formula & symmetry & theory & interband ε$_{2}$ averaged over 800–2500 nm \\
\hline
AlGaIrCo & P4mm & r2SCAN meta-GGA & 22 \\